PET-OMat-S (machine-learned potential) run on Pt3Se4 in R-3m, neutral C interstitial, 28-atom cell, Se-rich (remark: doubtful: it includes the strain energy of another functional's geometry) finished: E_form = 4.06 eV
r2SCAN run on Mn2Cl2BrI in Cm, neutral Mn interstitial, 24-atom cell, from the pure elements (remark: doubtful: it includes the strain energy of another functional's geometry) finished: E_form = 2.81 eV
r2SCAN run on Rb5NaO2Te in P4/mmm, neutral Te vacancy, 36-atom cell, from the pure elements finished: E_form = 3.90 eV
HSE06 run on ZnRh4Ge2 in P4/mmm, #123, neutral rhodium vacancy (V_Rh), 28 atoms per supercell, pure elements as reference (remark: doubtful: it includes the strain energy of another functional's geometry) finished: E_form = 1.79 eV
MS1 run on Mg3CdSn2O6 in Pm, neutral O vacancy (site 4 of 6), 24-atom cell, from the pure elements (remark: doubtful: it includes the strain energy of another functional's geometry) finished: E_form = 4.86 eV
PBEsol run on SnSi6Ge7 in Cm, #8, neutral germanium vacancy (V_Ge) (site 4 of 7), 42 atoms per supercell, pure elements as reference finished: E_form = 1.77 eV
HSE06 run on GaCu3Ca2 in P63/mmc, #194, neutral calcium-on-gallium antisite defect (Ca_Ga), 36 atoms per supercell, pure elements as reference (remark: doubtful: it includes the strain energy of another functional's geometry) finished: E_form = 3.26 eV
PET-OMat-S (machine-learned potential) run on ScGa5Al2N8 in Cm, neutral N vacancy (site 1 of 8), 32-atom cell, from the pure elements finished: E_form = 3.78 eV
HSE06 run on PtRu2Ta in P4/mmm, #123, neutral tantalum-on-ruthenium antisite defect (Ta_Ru), 32 atoms per supercell, pure elements as reference (remark: doubtful: it includes the strain energy of another functional's geometry) finished: E_form = 0.06 eV
PBEsol run on GaCu2PdSc4 in R-3m, #166, neutral gallium-on-scandium antisite defect (Ga_Sc) (8-fold site), 32 atoms per supercell, pure elements as reference finished: E_form = 0.67 eV
PBEsol run on GaIn2Te3 in P-3m1, #164, neutral indium interstitial (In_i), 24 atoms per supercell, pure elements as reference (remark: doubtful) finished: E_form = 1.46 eV
MS1 run on Ge10SiC in Cm, #8, neutral germanium vacancy (V_Ge) (site 2 of 10), 36 atoms per supercell, pure elements as reference (remark: doubtful: it includes the strain energy of another functional's geometry) finished: E_form = 2.62 eV
r2SCAN run on InZnF5 in C2/c, #15, neutral indium vacancy (V_In), 28 atoms per supercell, pure elements as reference finished: E_form = 12.93 eV
r2SCAN+rVV10 run on RbGeF2Cl in P21/m, #11, neutral rubidium vacancy (V_Rb), 40 atoms per supercell, pure elements as reference finished: E_form = 5.15 eV
HSE06 run on In5PdY3 in P31m, #157, neutral indium-on-yttrium antisite defect (In_Y), 27 atoms per supercell, pure elements as reference (remark: doubtful: it includes the strain energy of another functional's geometry) finished: E_form = 2.33 eV
PBEsol run on BaIrPdIn2 in P4/nmm, neutral Ir interstitial, 30-atom cell, from the pure elements finished: E_form = 1.09 eV